amorphous SiO2 with 4.1 OH per nm², reaction O-H* + O-SnMe(NMe2)2* → (O)2SnMe(NMe2)* + HNMe2 (later ligand exchange; following O-H* + SnMe(NMe2)3 → O-SnMe(NMe2)2* + HNMe2; the grafted Sn is bonded to one O of the surface), 1.45 nm² cell by r2SCAN+rVV10 (remark: one patch of a glass that a learned potential made) => highest occupied level of the slab relative to the vacuum level before the reaction -5.19 eV, pre-reaction slab LUMO (vs. vacuum) -1.33 eV, out-of-plane dipole moment change per cell from the starting surface to the transition state (outward positive) 0.19 e Å